With r²SCAN, we obtain for the Mg-Ag-In compound Mg7Ag2In [P3m1] a states at the Fermi level per eV per atom of its element (Ag 4d) of 0.020, a states at the Fermi level per eV per atom of its element (In 5s) of 0.041 and a states at the Fermi level per eV per atom of its element (In 5p) of 0.62.
With r²SCAN, we obtain for the scandium zirconium zinc nitride ScZr2ZnN [P4/mmm] a states at the Fermi level per eV per atom of its element (Sc 3d) of 0.49, a states at the Fermi level per eV per atom of its element (Zr 4d) of 0.77, a states at the Fermi level per eV per atom of its element (Zn 3d) of 0.017 and a states at the Fermi level per eV per atom of its element (N 2p) of 0.041.